First-principles data

Calculations on Mn2CoIn in F-43m (-0.5% biaxial strain in the (111) plane) with CHGNet 0.3.0 (machine-learned potential) (remark: not the ground state) yield a V/N of 14.2 Å3/atom.